KRbSn2SO2 in C2/m, No. 12; MACE-MPA-0 (machine-learned potential); enthalpy of formation -1.26 eV per atom
SrLaPd2As2 in P-3m1, No. 164, substitutional K impurity at the Sr site, 1 in every 4 substituted; SevenNet-l3i5 (machine-learned potential); substitution energy E_sub 1.80 eV
Mg2Sn5 in P4/mbm; r²SCAN; cell parameter a 10.44 Å; length of lattice vector c 3.259 Å
IrPtTe6 in R-3, (10-10) surface, 9.4 Å film; GGA-PBEsol; theoretical energy band gap 0.00 eV
CsVSe2 in C2/c, No. 15; SevenNet-l3i5 (machine-learned potential); enthalpy of formation -0.97 eV per atom
zirconium dodecaboride in Fm-3m, No. 225, (001) surface plane, 7.4 Å thick; HSE; average DOS within approximately ±0.2 eV of the Fermi level 0.176 states/eV per atom
Sr5Bi2O2 in P4/mmm, Cl substituting for O, 1 in 8; SevenNet-l3i5 (machine-learned potential); substitution energy E_sub 1.63 eV
CaFePN in P4/nmm, No. 129, (100) surface plane, 7.3 Å thick; GGA-PBEsol; theoretical energy band gap 0.00 eV
Zr4NbCN4 in R-3m, No. 166, neutral vacancy on the Zr sublattice (next to 6 N), 30 atoms per supercell; HSE; average DOS within approximately ±0.4 eV of the Fermi level 0.194 states/eV per atom
CuZrP2 in P4/nmm, No. 129, (100) surface plane, 8.9 Å thick; MS-B86bl (remark: doubtful: it includes the strain energy of another functional's geometry); specific surface energy 1.33 J/m²
stannite Cu2HgSnSe4 in I-42m, No. 121, substitutional Zn impurity at the Cu site, 1 in every 8 substituted; PET-OMAD-S (machine-learned potential); substitution energy E_sub -0.54 eV
SrCu2O2 in I4_1/amd, No. 141, substitutional Se impurity at the O site, 1 in every 20 substituted; r2SCAN+rVV10; theoretical largest energy gap near the Fermi level 2.052 eV; theoretical highest occupied to lowest unoccupied eigenvalue gap 2.052 eV; vs measured: undoped SrCu2O2 (I41/amd): band gap = 3.3 eV (298 K)
Mg2Cd4SeTe5 in Pmm2, No. 25, neutral vacancy on the Cd sublattice (site 3 of 4), 24 atoms per supercell; DD-r2SCANH (remark: doubtful: the moment doesn't fit the electron count, so bands are partly filled on this k-mesh); theoretical largest energy gap near the Fermi level 1.535 eV; theoretical highest occupied to lowest unoccupied eigenvalue gap 0.000 eV; net spin magnetization integrated over the cell 0.750 Bohr magnetons; max. atomic spin moment ms 0.246 Bohr magnetons
Au3Cu2 in I4/mmm, No. 139, (110) surface plane, 6.0 Å thick; HSE (remark: doubtful); WF 4.87 eV
HfSeHBr in R3m, No. 160, ultrathin sheet, number of layers: 1; DFT-LDA; theoretical energy band gap 2.00 eV
V3Mo in Immm, No. 71; r2SCAN+rVV10; mean atomic volume 13.7 Å3/atom
Cs4Cu3AgO4 in Fmm2; r²SCAN; enthalpy of formation -1.02 eV per atom
CaAgCuSi2 in I-4m2, No. 119; PET-OMat-S (machine-learned potential) (remark: without LO-TO splitting); ω_max(Γ) 426 cm-1
In4GaAsSb4 in R3m, No. 160, neutral As self-interstitial, 30 atoms per supercell; r²SCAN (remark: doubtful: a missing or small moment may come from starting with too little spin, or none); average DOS within approximately ±0.4 eV of the Fermi level 0.126 states/eV per atom
Hf2SnSe6 in C2/m, No. 12, ultrathin sheet, number of layers: 1; mBEEF; ionization potential (IP) 6.34 eV
SnGeSi12 in R3m, No. 160, neutral interstitial O atom, 56 atoms per supercell; r²SCAN; displacement d_max of the most displaced host atom 0.375 Å
Sr2PtSn6 in P-3m1, (0001) surface, 6.0 Å film; r2SCAN+SOC (remark: doubtful); average DOS within approximately ±0.2 eV of the Fermi level 0.615 states/eV per atom
Zr4NiGa in I422, No. 97, (100) surface plane, 10.0 Å thick; HSE; average DOS within approximately ±0.2 eV of the Fermi level 0.849 states/eV per atom
Be2CdSe3 in Fdd2, No. 43, substitutional P impurity at the Se site (next to 3 Be and 1 Cd), 1 in every 12 substituted; r²SCAN; theoretical largest energy gap near the Fermi level 2.671 eV; theoretical highest occupied to lowest unoccupied eigenvalue gap 0.000 eV